orthorhombic Sr2BiAlSe5 (Cmc21) by r²SCAN+rVV10 => nearest-neighbour bond length d(Al–Se) 2.34 angstrom, nearest-neighbour bond length d(Bi–Se) 2.75 angstrom, nearest-neighbour bond length d(Sr–Se) 3.12 angstrom
tetragonal SrSe2 (I4/mcm) by r²SCAN+rVV10 => n(Se 4p) per atom summed over filled states 4.8, occupied Se 4p band center relative to the valence band maximum -3.02 eV
orthorhombic NbPd6Cu5 (Cmmm) by DFT (r2SCAN) => volume-normalised absorption cross-section of a small spherical particle in water over 400–700 nm 12 μm²/μm³, volume-normalised absorption cross-section of a small spherical particle in water over 700–1350 nm 3.2 μm²/μm³
trigonal CuRhF6 (P-31c) by r²SCAN shifted to the HSE06 gap => RI at 589 nm (polarization ⊥ c) 0.76, refractive index at 589 nm for light polarized along c 0.28
Sc2Cu5Zn12 (R-3m) by DFT (r2SCAN) => formation energy -0.22 eV per atom
monoclinic Y4Pd2O (P21/m) by DFT (r2SCAN) => computed energy band gap 0.00 eV
orthorhombic Ni12AlB5 (Immm) by DFT (r2SCAN) => Im ε_inter at ħω = 0.5 eV 116, Im ε_inter at ħω = 0.75 eV 82, Im ε_inter at ħω = 1 eV 48, Im ε_inter at ħω = 1.25 eV 33, Im ε_inter at ħω = 1.5 eV 27, Im ε_inter at ħω = 2 eV 21
CeOCl (P4/nmm) by r²SCAN+U => shear modulus 38.5 GPa, Young modulus 99.0 GPa, lateral contraction ratio ν 0.29, ρ 5.55 g/cm³, modulus of hydrostatic compression 75.5 GPa, universal elastic anisotropy index 0.51 [experiment: density = 5.5 g/cm³ (tetragonal)]
monoclinic CH6MnN10 (P21/c) by r²SCAN+rVV10 => shear modulus 7.3 GPa, Young modulus 19.4 GPa, lateral contraction ratio ν 0.34, ρ 1.85 g/cm³, modulus of hydrostatic compression 19.1 GPa, universal elastic anisotropy index 2.8
rhombohedral Rb2Pb(SeO4)2 (R-3m) by r²SCAN + SOC => VB spin splitting 0.00 meV, spin-splitting coefficient αVB 0.00 eV Å, energy separation of the spin-split conduction bands 0.00 meV, SOC-induced spin-splitting parameter α (conduction band) 0.00 eV Å
monoclinic LiUIBr4 (C2/m) by hybrid DFT (HSE06) => computed energy band gap 2.76 eV
tetragonal MgPd14Al (P4/mmm) by DFT (r2SCAN) => nearest-neighbour bond length d(Pd–Al) 2.72 angstrom, nearest-neighbour Pd–Pd distance 2.73 angstrom, nearest-neighbour bond length d(Mg–Pd) 2.74 angstrom
tetragonal K2SeI2Br4 (I4/m) by r²SCAN+rVV10 shifted to the HSE06 gap => computed absorption edge offset above Eg 0.26 eV, absorption threshold for vertical transitions at α = 10 μm⁻¹ 2.56 eV, 589 nm absorption coefficient due to k-conserving transitions 0.00 per μm, ideal PCE at 0.5 μm absorber thickness (direct transitions only) 11.9 %
monoclinic CH3NH3SnI3 (Pm) by r²SCAN+rVV10 => average Bader volume of N 13.5 Å3, average Bader volume of H 5.6 Å3, average Bader volume of Sn 24.4 Å3, average Bader volume of C 10.8 Å3, average Bader volume of I 52.0 Å3
Mo5Ge3C (P63/mcm) by DFT (r2SCAN) => Im ε_inter at ħω = 3 eV 18, Im ε_inter at ħω = 5 eV 12
cubic Ba2ScTeO6 (Fm-3m) by DFT (r2SCAN) => volume-normalised absorption cross-section of a small spherical particle in water over 400–700 nm 0.52 μm²/μm³, volume-normalised absorption cross-section of a small spherical particle in water over 700–1350 nm 3.6 μm²/μm³
tetragonal Ba4Fe3O10 (I4/mmm) by hybrid DFT (HSE06) => computed energy band gap 0.00 eV
monoclinic Rb2CoPt2Se4 (C2/m) by hybrid DFT (HSE06) => computed minimum direct band gap 1.86 eV, bandgap calculated with spin–orbit coupling (SOC) 1.57 eV
trigonal Mn13FeSi2O22 (P-3m1) by r²SCAN+U => computed energy band gap 0.00 eV
tetragonal La2PdZn4Al3 (P-4m2) by DFT (r2SCAN) => bare intraband plasma frequency ħω_p 4.16 eV, minimum unscreened plasma energy over polarizations 4.02 eV, lowest bulk plasmon energy 12.74 eV, −Re(ε)/Im(ε) at a wavelength of 633 nm 0.28, percentage of solar radiation absorbed by an opaque slab 38 %, T_lum (film thickness 10 nm) 24 %
tetragonal BaMg2GeSi (I4mm) by DFT (r2SCAN) => magnitude of the Mg quadrupole coupling constant 1.33 MHz, frequency of the uppermost Mg NQR line 0.371 MHz, Vzz(Ge) 11.1 ×10²¹ V/m², germanium electric field gradient (EFG) asymmetry parameter 0.00, magnitude of the Ge quadrupole coupling constant 52.4 MHz, frequency of the uppermost Ge NQR line 8.74 MHz
monoclinic Mg2Pd2Ga3 (C2/m) by DFT (r2SCAN) => magnitude of the Pd quadrupole coupling constant 98.1 MHz, frequency of the uppermost Pd NQR line 26.3 MHz
trigonal SrSiTeO6 (P-31c) by DFT (r2SCAN) => Vzz(Te) 3.36 ×10²¹ V/m², tellurium electric field gradient (EFG) asymmetry parameter 0.00, Vzz(O) 10.1 ×10²¹ V/m², oxygen electric field gradient (EFG) asymmetry parameter 0.68, magnitude of the O quadrupole coupling constant 6.24 MHz, frequency of the uppermost O NQR line 1.74 MHz
monoclinic Mo4Cr2Ge3C3 (C2/c) by DFT (r2SCAN) => cell volume per atom 12.8 A^3/atom